Calculated properties

PBEsol gives GeSi₃TaW₃ (Pmm2, no. 25) a formation energy of 0.02 eV/atom.